{"compound": "P2O5-SiO2 glass with an atomic ratio Si:P of 8:1 (model composition Si32P4O74)", "system": "one HCl molecule, at one cell's limiting aperture, a ring window of 9 Si, 1 P and 10 O atoms, centered 2.23 Å from the closest atom of the undeformed glass, nearest contact H–O 2.14 Å", "method": "r2SCAN+rVV10", "remark": "the glass is a bond-switching model; for the intact gas, which may also react with the glass", "length of the activated jump [angstrom]": 4.3, "largest net atomic displacement in the glass network on barrier crossing [angstrom]": 0.5, "single-jump Ea from the less stable side (coarser settings) [eV]": 0.25, "diffusion barrier of that individual hop from its more stable site, with coarser settings [eV]": 1.35}
{"compound": "hydrogenated amorphous SiCN with 39 atomic percent hydrogen (simulated as Si36N22C28H54)", "system": "one H2 molecule, diffusion bottleneck in a single cell, its center 1.96 Å from the closest atom of the guest-free glass, closest contact d(H···H) = 1.84 Å", "method": "r2SCAN+rVV10", "remark": "the glass is a bond-switching model", "length of the activated jump [angstrom]": 4.2, "largest net atomic displacement in the glass network on barrier crossing [angstrom]": 0.2, "single-jump Ea from the less stable side (coarser settings) [eV]": 0.13, "diffusion barrier of that individual hop from its more stable site, with coarser settings [eV]": 0.19}
{"compound": "amorphous SiO2 (densified)", "system": "one Ar atom, closest guest–host pair Ar···O at 2.49 Å, in one cell's bottleneck, bounded by a ring of 8 Si plus 8 O and centred 1.9 Å from the nearest atom of the glass without the guest", "method": "r2SCAN+rVV10", "remark": "the glass is a bond-switching model", "length of the activated jump [angstrom]": 3.1, "largest net atomic displacement in the glass network on barrier crossing [angstrom]": 0.5, "single-jump Ea from the less stable side (coarser settings) [eV]": 0.40, "diffusion barrier of that individual hop from its more stable site, with coarser settings [eV]": 1.28}
{"compound": "borophosphosilicate glass (BPSG) with 3 B and 2 P atoms per 14 Si atoms (Si28B6P4O75 cell)", "system": "one CH4 molecule, at one cell's limiting aperture, a ring window of 5 Si, 2 B and 7 O atoms, centered 1.98 Å from the closest atom of the undeformed glass, nearest contact H–O 2.03 Å", "method": "r2SCAN+rVV10", "remark": "the glass is a bond-switching model; bonds of the glass change; counted from a lower form of the glass", "length of the activated jump [angstrom]": 4.1, "largest net atomic displacement in the glass network on barrier crossing [angstrom]": 0.6, "single-jump Ea from the less stable side (coarser settings) [eV]": 1.07, "diffusion barrier of that individual hop from its more stable site, with coarser settings [eV]": 1.69}
{"compound": "amorphous silicon oxycarbide with 9% C and no H (modelled as Si42C10O64)", "system": "one He atom, at one cell's bottleneck, in a ring of 12 Si, 1 C and 11 O atoms, centred 2.86 Å from the nearest atom of the undisturbed glass, closest contact He to O 2.87 Å", "method": "r2SCAN+rVV10", "remark": "the glass is a bond-switching model; the top is approximate, as no saddle converged", "length of the activated jump [angstrom]": 4.0, "largest net atomic displacement in the glass network on barrier crossing [angstrom]": 0.0, "single-jump Ea from the less stable side (coarser settings) [eV]": 0.01, "diffusion barrier of that individual hop from its more stable site, with coarser settings [eV]": 0.02}
{"compound": "amorphous SiO2 with one OH group to six Si (modelled as Si36O75H6)", "system": "one H2 molecule, at one cell's bottleneck, in a ring of 10 Si and 10 O atoms, centred 1.65 Å from the nearest atom of the undisturbed glass, closest contact H to H 2.01 Å", "method": "r2SCAN+rVV10", "remark": "the glass is a bond-switching model", "length of the activated jump [angstrom]": 5.0, "largest net atomic displacement in the glass network on barrier crossing [angstrom]": 0.6, "single-jump Ea from the less stable side (coarser settings) [eV]": 0.06, "diffusion barrier of that individual hop from its more stable site, with coarser settings [eV]": 0.55}
{"compound": "SiOCN glass (H atomic fraction 11%, model stoichiometry Si40O40N18C10H14)", "system": "one HCl molecule, at the bottleneck of one simulation cell, in a ring of 10 Si, 3 C, 2 N and 5 O atoms, centered 2.26 Å from the nearest atom of the unperturbed glass, shortest contact H–O 1.34 Å", "method": "r2SCAN+rVV10", "remark": "the glass is a bond-switching model; for the intact gas, which may also react with the glass", "length of the activated jump [angstrom]": 6.5, "largest net atomic displacement in the glass network on barrier crossing [angstrom]": 0.6, "single-jump Ea from the less stable side (coarser settings) [eV]": 1.24, "diffusion barrier of that individual hop from its more stable site, with coarser settings [eV]": 1.56}
{"compound": "organosilicate glass (SiCOH) with two methyl groups to three Si (modelled as Si27C18O45H54)", "system": "one CO molecule, at one cell's bottleneck, centred 1.86 Å from the nearest atom of the undisturbed glass, closest contact O to H 2.24 Å", "method": "r2SCAN+rVV10", "remark": "the glass is a bond-switching model", "length of the activated jump [angstrom]": 8.4, "largest net atomic displacement in the glass network on barrier crossing [angstrom]": 0.4, "single-jump Ea from the less stable side (coarser settings) [eV]": 0.66, "diffusion barrier of that individual hop from its more stable site, with coarser settings [eV]": 0.71}
{"compound": "SiBCN glass (H atomic fraction 8%, model stoichiometry Si28B24N54C8H10)", "system": "one CO2 molecule, at the limiting constriction of one cell, ringed by 7 Si, 4 B, 1 C and 10 N atoms, centre 2.17 Å from the nearest atom of the unperturbed matrix, nearest contact O–H at 2.05 Å", "method": "r2SCAN+rVV10", "remark": "the glass is a bond-switching model; for the intact gas, which may also react with the glass", "length of the activated jump [angstrom]": 2.7, "largest net atomic displacement in the glass network on barrier crossing [angstrom]": 1.0, "single-jump Ea from the less stable side (coarser settings) [eV]": 0.23, "diffusion barrier of that individual hop from its more stable site, with coarser settings [eV]": 1.24}
{"compound": "Si30C10O55H30 model of organosilicate glass (SiCOH) with a methyl-to-silicon ratio of 1:3", "system": "one Ne atom, at the bottleneck of one simulation cell, centered 2.1 Å from the nearest atom of the unperturbed glass, shortest guest–host contact Ne···H 2.25 Å", "method": "r2SCAN+rVV10", "remark": "the glass is a bond-switching model", "length of the activated jump [angstrom]": 6.6, "largest net atomic displacement in the glass network on barrier crossing [angstrom]": 0.1, "single-jump Ea from the less stable side (coarser settings) [eV]": 0.24, "diffusion barrier of that individual hop from its more stable site, with coarser settings [eV]": 0.25}
{"compound": "a-C:H with 36 at.% H (modeled as C96H54)", "system": "one HCl molecule, diffusion bottleneck in a single cell, its center 1.69 Å from the closest atom of the guest-free glass, closest contact d(H···H) = 2.07 Å", "method": "r2SCAN+rVV10", "remark": "the glass is a bond-switching model; for the intact gas, which may also react with the glass", "length of the activated jump [angstrom]": 5.4, "largest net atomic displacement in the glass network on barrier crossing [angstrom]": 0.5, "single-jump Ea from the less stable side (coarser settings) [eV]": 1.57, "diffusion barrier of that individual hop from its more stable site, with coarser settings [eV]": 2.48}
{"compound": "a-Nb2O5", "system": "one Ar atom, closest guest–host pair Ar···O at 2.48 Å, in one cell's bottleneck, bounded by a ring of 5 Nb plus 5 O and centred 1.91 Å from the nearest atom of the glass without the guest", "method": "r2SCAN+rVV10", "remark": "a learned potential made the glass; bonds of the glass change", "length of the activated jump [angstrom]": 4.1, "largest net atomic displacement in the glass network on barrier crossing [angstrom]": 1.3, "single-jump Ea from the less stable side (coarser settings) [eV]": 1.03, "diffusion barrier of that individual hop from its more stable site, with coarser settings [eV]": 1.74}
{"compound": "a-Si4O5N2", "system": "one HF molecule, bottleneck of a single cell, ring of 6 Si + 3 N + 3 O, center 2.16 Å from nearest unperturbed host atom, min. contact H–N 1.48 Å", "method": "r2SCAN+rVV10", "remark": "a learned potential made the glass; for the intact gas, which may also react with the glass", "length of the activated jump [angstrom]": 6.3, "largest net atomic displacement in the glass network on barrier crossing [angstrom]": 0.1, "single-jump Ea from the less stable side (coarser settings) [eV]": 0.91, "diffusion barrier of that individual hop from its more stable site, with coarser settings [eV]": 1.14}